compound	symmetry	case	theory	surface energy [J/m2]
Ti14W4B4C17	R-3m	(0001) surface	r²SCAN	0.83
LiNiAl2	P63/mmc, No. 194	(21-30) slab, non-spin-polarized	r²SCAN	1.19
Ni3AuN	P63/mmc, No. 194	(10-11) slab, non-spin-polarized	r²SCAN	1.47
maleevite (BaSi2B2O8)	-	(201) slab	r²SCAN	0.80
Ti2VN3	P63/mmc	(10-12) surface	r²SCAN	2.00
Ga2SnO4	Ama2	(010) surface	r²SCAN	0.76
CuHgPS4	Pna21, No. 33	(100) slab	r²SCAN	0.14
3R-TaS2	R3m	(0001) surface	vdW-DF3-opt2	0.21